DFT results

RPBE on rescaled r2SCAN geometries gives N trapped at a vacancy of Co in CoSi in P213 (N next to 3 Si and 1 Co) (remark: not checked against measurements) a binding energy of interstitial N to the vacancy (positive if they attract, without zero-point energy) of 0.73 eV and a binding energy of interstitial N to the vacancy (positive if they attract, with zero-point energy from r2SCAN) of 0.75 eV.